DFT results

[r2SCAN+rVV10] CuLaSiTe4 (space group P4/nbm): magnetization M = 0.00 μ_B/atom
[r2SCAN+rVV10] In2FeSiSe6 (space group P-4): maximum atomic magnetic moment μ_max = 3.34 μB, saturation magnetisation μ_0M_s = 0.00 T, energy gain of the FM state over the most stable alternative spin configuration = -6 meV per magnetic atom
[r²SCAN] Ru3Sn (space group Pmmn): magnetization M = 0.00 μ_B/atom
[r2SCAN+U] ZnSc2CrO6 (space group P-1): maximum atomic magnetic moment μ_max = 1.71 μB, saturation magnetisation μ_0M_s = 0.21 T, energy gain of the FM state over the most stable alternative spin configuration = 3 meV per magnetic atom
[r²SCAN] CuSrLiO2 (space group P-1): enthalpy of formation = -1.90 eV/atom
[r2SCAN+U] VFe2O5 (space group P21/c): cell volume per atom = 12.3 Å3/atom
[revTPSS] PtRh3Co12 (space group Imm2): cell volume per atom = 11.5 Å3/atom
[r²SCAN] MgNbFe2P2 (space group P4/nmm): enthalpy of formation = -0.58 eV/atom
[r²SCAN] Os3NbZr3Si2 (space group P-62m): magnetization M = 0.00 μ_B/atom
[r²SCAN] FeYBC (space group Pmc21): cell volume per atom = 13.1 Å3/atom
[r2SCAN with spin-orbit coupling in second variation] Pt8OsFe7 (space group I4/mmm): orbital magnetic moment of the most magnetic atom (r2SCAN) = 0.062 μB
[r2SCAN+U] Co(IO3)4 (space group P21) (remark: the magnetic order is undecided): maximum atomic magnetic moment μ_max = 0.43 μB, saturation magnetisation μ_0M_s = 0.05 T, energy gain of the FM state over the most stable alternative spin configuration = 0.0 meV per magnetic atom
[HSE] Mn6WO12 (space group R-3): enthalpy of formation = -1.88 eV/atom
[r²SCAN] Fe24AsSe3S20 (space group Cmm2): calculated density = 3.98 g/cm³, electronic density of states at the Fermi level N(E_F) = 0.23 per eV per atom
[r2SCAN+U] ZrCo3O5 (space group P63mc) (remark: the magnetic order is undecided): maximum atomic magnetic moment μ_max = 2.52 μB, saturation magnetisation μ_0M_s = 0.00 T
[r2SCAN+rVV10] SiP2N4S (space group P21): calculated min. direct gap = 3.28 eV